Simulation summary

| Compound | Symmetry | Theory | Bulk modulus B<sub>0</sub> [GPa] |
|---|---|---|---|
| Zr5Ta4C5N4 | R-3m | DFT (r2SCAN) | 286 |
| cubic Cu<sub>4</sub>LiGe | F-43m | DFT (PBEsol) | 111 |
| BaCuB2O5 | C2 | DFT (r2SCAN) | 62 |
| cubic Sn<sub>2</sub>Pt<sub>2</sub>GeTe<sub>2</sub> | F-43m | r²SCAN+rVV10 | 71 |
| Ba3HfTi2N6 | P4/nmm | DFT (r2SCAN) | 110 |
| rhombohedral MnNiO<sub>3</sub> | R3c | r²SCAN+U | 213 |
| quaternary Heusler MnCoNiSn | F-43m | DFT (r2SCAN) | 154 |
| tetragonal Pt<sub>2</sub>Ca<sub>9</sub>O<sub>9</sub> | I4/mmm | DFT (r2SCAN) | 117 |